Calculated properties

PBEsol on r²SCAN+rVV10 geometries gives a freestanding ZrO₂ membrane with (001) faces and 6 cation layers, derived from the polar oIII polymorph (Pca2_1) (polar axis c, 1×2 cell, with 2 × (OH⁻ added on the positive face and H⁺ added on the negative face), doped with 1 Zn for Zr and 1 O vacancy per 53 Å² cell, dopants in the outermost cation layer at the polarization's positive face) (remark: not checked against measurements; the doped film is only metastable; sensitive to the arrangement of H) a change on doping in the vacuum-level step (polarization's positive face minus polarization's negative face) of 0.64 eV.
r²SCAN on r²SCAN+rVV10 geometries predicts that the reaction Te-O + H2O → Te-OH + H-O of one molecule with one Te-O bond in amorphous phase of TeO₂ (at one 2.13 Å bond picked as typical, with the attacked Te bonded to 4 O, and the leaving O to 2 Te at an angle of 132° to the bond) (remark: the same calculation in r2SCAN+rVV10 missed its lab check on reaction energies; a learned potential made the glass; other bonds change too) has a reaction energy (from the free gas and the empty glass, negative if favourable) of 0.14 eV.
ωB97M-V/SMD//B3LYP-D4 predicts that the intermediate in the aqueous cleavage of the Si-O bond of Si(OH)2-O in the ring Si(OH)2O(SiH2O) (a cluster model of strained SiO2) by HO2⁻ (keeping its O-O bond) (3 further explicit waters, etchant at 1 mol/L, associative path; at this point: adduct) has a Si-O Wiberg bond order (bond to the leaving group) of 0.60, an intrinsic atomic orbital charge on the central Si of 1.85 e and an intrinsic atomic orbital charge on the leaving O of -1.02 e.
rev-vdW-DF2 predicts that SiH3N(CH3)2 adsorbed on Si-terminated CoSi2(111) precovered with 3.4 acac per nm² (1.49 nm² cell, acac: acetylacetonate) (remark: the surface itself rearranges; the layer rearranges into a lower form than its reference; an adsorbed state may be short-lived; it may split as it lands; the layer has a lower arrangement that the search missed) has a net Bader charge on the adsorbate of 0.01 e, a work function change on adsorption of -0.03 eV and a highest harmonic wavenumber of the adsorbate of 3003 cm-1.
r²SCAN predicts that an O atom (bonded to 2 In, 1 Ga and 1 Zn; 2.63 Å from the defect) at interstitial H (charge -1; as a hydroxyl; nearest metals In at 2.6 Å, In at 2.6 Å, In at 2.6 Å, Ga at 2.7 Å and Zn at 2.9 Å) in amorphous In-Ga-Zn oxide (In:Ga:Zn = 5:1:6) (remark: such values missed their lab check; a learned potential made the glass; it may ionize in a larger cell; metals trap two of the electrons, and in HSE06 such forms are almost never as stable as charge +1; includes a lasting rearrangement of the glass) has a quadrupole coupling C_Q of ¹⁷O of 3.61 MHz and a field-gradient asymmetry η of 0.59.
HSE06 ΔSCF on r²SCAN+rVV10 geometries gives a C atom (bonded to H and 2 O) of intact adsorbed HCOOH on fluorinated anatase TiO₂(101) surface holding 5.2 bridging and 5.2 terminal F per nm² (coverage 0.86 per nm²) (remark: not checked against measurements; less sure, as electrons probably drifted into a level that the hole pulls down) a core-level C 1s binding-energy shift (relative to C bonded to H and 2 O in gaseous HCOOH) of 0.54 eV.
PBE0-D3(BJ)/SMD//B3LYP-D4 predicts that the aqueous cleavage of the Si-N bond of Si(SiH3)3-NHSiH3 (a cluster model of silicon-rich nitride) by water (3 further explicit waters, in pure water, associative path) (remark: this method missed its lab check; ωB97M-V's Si-N barriers are far below those from measured etch rates) has a Gibbs energy barrier at 25 °C (largest rise from the reactants or any minimum reached first) of 95.0 kJ/mol and a log10 of the Eyring rate per bond in s⁻¹ (25 °C, in pure water) of -3.9.
HSE predicts that amorphous gallium zinc oxide (1:1 Ga:Zn) with one O replaced by N (mean over 3 sites with 1 Ga + 3 Zn around the replaced O) (remark: a learned potential made the glass; not checked against measurements, and a related check on crystals missed; the RPA puts such levels lower in energy) has a transition level below conduction band (+1/-1) of 1.24 eV.
rev-vdW-DF2 gives CH₃ adsorbed on (110)-oriented, Al/Co-terminated CoAl after prior adsorption of 6.6 CO per nm² (0.91 nm² cell) (remark: this method missed its lab check on clean surfaces) an adsorption energy (negative if bound) of -1.96 eV and a change in adsorption energy from the clean surface (positive if weaker) of 0.34 eV.
harmonic transition-state theory on RPBE//rev-vdW-DF2 predicts that Mo(NH₂)(PF₃)₂* → Mo(NH₂)(PF₃)* + PF₃* on the Mo/N-terminated β-Mo₂N(001) surface (remark: an earlier saddle may be higher; only an estimate, as no saddle converged) has a log10 of the forward rate constant in s⁻¹ (200 °C) of 13.0, a log10 of the forward rate constant in s⁻¹ (300 °C) of 13.1, a log10 of the forward rate constant in s⁻¹ (400 °C) of 13.1 and a log10 of the backward rate constant in s⁻¹ (300 °C, per site at unit coverages) of 10.0.
ωB97M-V/SMD//B3LYP-D4 predicts that aqueous HF₂⁻ + SiF₃-Ge(GeH₃)₃ (SiGe cluster model), fourth transition state of Si-Ge bond cleavage (3 further explicit waters, etchant at 1 mol/L, associative path; at this point: H transfer) has an intrinsic atomic orbital charge on the central Si of 2.10 e and an intrinsic atomic orbital charge on the leaving Ge of -0.30 e.
r²SCAN predicts that In₂O₃ (Ia-3) doped with bromine to 9.5×10²⁰ cm⁻³ (2.08% of the oxygen sites) (periodic array of neutral dopants, at the undoped r2SCAN lattice, no spin-orbit coupling) (remark: the same calculation in HSE06 missed its lab check) has a rise of the absorption edge (undoped host with as many electrons in rigid bands) of 1.221 eV, an optical effective mass (undoped host with as many electrons in rigid bands) of 0.389 m_e and a unscreened plasma energy (undoped host with as many electrons in rigid bands) of 1.84 eV.
r²SCAN+rVV10 gives the reaction Si-O + CH3OH → Si-OCH3 + H-O of one molecule with one Si-O bond in hydrogen-free a-SiOC containing 9 at.% carbon (Si₄₂C₁₀O₆₄ cell) (at one 1.68 Å bond picked for a low product, with the attacked Si bonded to 3 O and 1 C, and the leaving O to 2 Si at an angle of 125° to the bond) (remark: barely checked against measurements; the glass is a bond-switching model; probably about 0.2 eV too low, to judge by coupled cluster on molecules) a transition-state energy (relative to the free gas and the empty glass) of -0.39 eV and an activation barrier (from the molecule's lowest state beside the bond) of 0.26 eV.
LDA predicts that polar orthorhombic (Pca21) HfO2 with Sc on 3.12% of the cation sites and P on 3.12% of the cation sites (stress-free, one quasi-random Hf30ScPO64 cell) (remark: not checked against measurements) has a Hill bulk modulus of 220 GPa and a Hill shear modulus of 108 GPa.
LAK ΔSCF on r²SCAN geometries gives a Ga atom (neighbours O at 1.83, 1.87 and 1.95 Å; H at 1.53 Å; nearest metal Zn at 2.78 Å; 1.53 Å from the defect) at an O vacancy with one H 3.1 Å away (charge -1; as H on metal; the missing O was bonded to 1 Ga and 2 Zn; the metals nearest to the vacant site are Zn at 1.6 Å, Ga at 1.6 Å, Zn at 2.2 Å, Zn at 2.6 Å and In at 3.3 Å) in a-InGaZnO (In:Ga:Zn = 2:1:1) (remark: not checked against measurements; a learned potential made the glass; the structure isn't a minimum in HSE06; it may ionize in a larger cell; metals trap two of the electrons, and in HSE06 such forms are almost never as stable as charge +1; without the cell's charged background, about 0.2 eV higher per unit of positive charge) a core-level Ga 2p binding-energy shift (relative to its element's mean in the defect-free film) of 0.20 eV.
RPBE ΔSCF on r²SCAN+rVV10 geometries predicts that an N atom (in C3H8N; bonded to 2 C, and to Ti of the surface) of the adsorbed product of the step Zr(NEtMe)4 → Zr(NEtMe)3* + NEtMe* on TiN(100) (clean surface) (coverage 0.86 per nm²) (remark: its lab check passed, but had no case like this; the product may have lower forms; the hole is probably overscreened in this small cell) has a core-level N 1s binding energy (from the Fermi level, calibrated to one measured line) of 397.86 eV and a core-level N 1s binding-energy shift (relative to the substrate's own line) of 0.65 eV.
HSE06-D3(BJ)//r²SCAN+rVV10 gives the reaction C2H5* → H* + C2H4(g) (β-hydride elimination; the group's β H atom goes to a surface As atom that is bonded to its site) at two atoms of one trimer (As-C2H5 and bare As) on otherwise clean GaAs(111)B-2×2 (1.66 nm² cell) (remark: not checked against measurements; other bonds change too; the surface rearranged as it relaxed) a reaction energy (to the separated products) of 1.10 eV, a reaction energy (to the adsorbed products, before desorption) of 0.78 eV and a desorption energy of the gaseous product of 0.32 eV.
PBEsol on rescaled r²SCAN geometries gives a freestanding 2.93-nm-thick (100)-oriented thin film of orthorhombic titanium monosilicide (#62) (36 atomic layers, both faces Ti-terminated and cut 0.86 Å above the next Si layer, 300 K, current along [001]) (remark: not checked against measurements) a ballistic conductance per width (Fermi level shifted by -0.2 eV) of 9.87 G₀/nm, a ballistic conductance per width (Fermi level shifted by -0.1 eV) of 7.25 G₀/nm, a ballistic conductance per width (Fermi level shifted by +0.1 eV) of 10.6 G₀/nm and a ballistic conductance per width (Fermi level shifted by +0.2 eV) of 12.0 G₀/nm.
a collision-limit estimate on PBE0-D3(BJ) predicts that the gas-phase reaction Ru(CO)4(NMe3) → Ru(CO)4 + NMe3 (remark: not checked against measurements) has a log10 of an upper bound on the high-pressure rate constant in s⁻¹ (200 °C) of 8.8.
r²SCAN+rVV10//rev-vdW-DF2 predicts that the reaction CH3OH* → CH3* + OH* on Ir(111) precovered with 7.8 Cl per nm² (1.03 nm² cell) (remark: the same calculation in rev-vdW-DF2 missed its lab check on clean surfaces' barriers; the layer rearranges into a higher form than its reference, and a lower one may exist; the search may have missed a lower arrangement of the layer; a lower path, on which other bonds change too, may exist) has an activation barrier from the adsorbed reactant of 2.88 eV and a reverse activation barrier from the separately adsorbed products of 2.19 eV.
DD-r²SCAN gives a N-on-O substitution in baddeleyite (zirconium oxide) (on the O site with 3 Zr neighbours at a mean 2.09 Å, net spin 1 μB at charge +2 and 0 μB at charge +1, in a metastable form at charge +1) (remark: it has rearranged away from the named sites; one charge is never the lowest (negative U); such values missed their lab check) an emission width at 0 K (electron capture at charge +2) of 0.45 eV.
PBEsol on r²SCAN geometries gives Ga migration by the vacancy mechanism in MoC (P-6m2) (on C's site, paired with a vacancy of C) (remark: not checked against measurements; activation energies built on it missed their lab check) a migration barrier (within the (001) plane) of 2.23 eV, a upper bound on the migration barrier (in all three dimensions) of 5.20 eV and a top of the highest hop in which the guest moves (above the lowest guest-vacancy pair) of 1.65 eV.
r²SCAN on a learned potential's geometries gives an excess chlorine atom in a-Ru₇₂B₂₈ (mean over cells) (remark: a learned potential made the glass; too high, as those sites weren't relaxed in DFT) a median energy of its other sites above the most stable of 2.48 eV.
HSE predicts that an In-on-Al substitution in cubic ordered Ga₀.₂₅Al₀.₇₅P (#215) (an ordered alloy, with the pure elements as reservoirs) (remark: not checked against measurements) has a formation energy with Fermi level in mid gap of 0.94 eV, a most stable charge with Fermi level in mid gap of 0.00 e and a formation energy with Fermi level at valence band top (charge 0) of 0.94 eV.